Within DFT-PBEsol, L12 ScIr3 (Pm-3m) (after r2SCAN structural relaxation) is found to have a ρλ at constant λ of 6.10 ×10⁻¹⁶ Ω m².

Within DFT-r2SCAN, Pd3Be (Cmcm) (structure optimized with r2SCAN, axes chosen so that b > c > a) is found to have an a-axis ρ₀λ figure of merit in the constant-mean-free-path approximation of 9.55 ×10⁻¹⁶ Ω m², a ρλ along the b axis at constant λ of 12.6 ×10⁻¹⁶ Ω m², a ρλ along the c axis at constant λ of 14.9 ×10⁻¹⁶ Ω m² and a resistivity-mean free path product ρλ in the constant-λ approximation (from the orientationally averaged conductivity) of 11.9 ×10⁻¹⁶ Ω m².

YNiGa4 (Cmcm) (structure optimized with r2SCAN, axes chosen so that b > c > a) was studied in DFT-r2SCAN, where its a-axis ρ₀λ figure of merit in the constant-mean-free-path approximation equals 13.1 ×10⁻¹⁶ Ω m², its ρλ along the b axis at constant λ equals 25.1 ×10⁻¹⁶ Ω m², its ρλ along the c axis at constant λ equals 14.2 ×10⁻¹⁶ Ω m² and its resistivity-mean free path product ρλ in the constant-λ approximation (from the orientationally averaged conductivity) equals 16.0 ×10⁻¹⁶ Ω m².

Within DFT-r2SCAN, Hf5CuSb3 (P63/mcm) (after r2SCAN structural relaxation) is found to have an a-axis ρ₀λ figure of merit in the constant-mean-free-path approximation of 35.5 ×10⁻¹⁶ Ω m², a ρλ along the c axis at constant λ of 12.8 ×10⁻¹⁶ Ω m² and a resistivity-mean free path product ρλ in the constant-λ approximation (from the orientationally averaged conductivity) of 22.3 ×10⁻¹⁶ Ω m².

Within DFT-r2SCAN, Pd2Si (P-62m) (remark: not checked against measurements; the phonons aren't converged) is found to have an a-axis ρ₀λ figure of merit in the constant-mean-free-path approximation of 21.9 ×10⁻¹⁶ Ω m², a ρλ along the c axis at constant λ of 14.3 ×10⁻¹⁶ Ω m² and a product of bulk resistivity and electron mean free path, averaged over current directions, with constant mean free path of 18.6 ×10⁻¹⁶ Ω m².

Within DFT-PBEsol, α-TiAu (after r2SCAN structural relaxation) is found to have an a-axis ρ₀λ figure of merit in the constant-mean-free-path approximation of 11.4 ×10⁻¹⁶ Ω m², a ρλ along the c axis at constant λ of 26.4 ×10⁻¹⁶ Ω m² and a resistivity-mean free path product ρλ in the constant-λ approximation (from the orientationally averaged conductivity) of 14.0 ×10⁻¹⁶ Ω m².

Within TASK, Mg2Ni3P (R-3m) (remark: not checked against measurements) is found to have an a-axis ρ₀λ figure of merit in the constant-mean-free-path approximation of 16.1 ×10⁻¹⁶ Ω m², a ρλ along the c axis at constant λ of 6.22 ×10⁻¹⁶ Ω m² and a product of bulk resistivity and electron mean free path, averaged over current directions, with constant mean free path of 10.5 ×10⁻¹⁶ Ω m².

Within DFT-PBEsol, Pd2B (Pnnm) (r2SCAN cell and atomic positions, with b > a > c) is found to have an a-axis ρ₀λ figure of merit in the constant-mean-free-path approximation of 12.9 ×10⁻¹⁶ Ω m², a ρλ along the b axis at constant λ of 7.62 ×10⁻¹⁶ Ω m², a ρλ along the c axis at constant λ of 22.6 ×10⁻¹⁶ Ω m² and a resistivity-mean free path product ρλ in the constant-λ approximation (from the orientationally averaged conductivity) of 11.9 ×10⁻¹⁶ Ω m².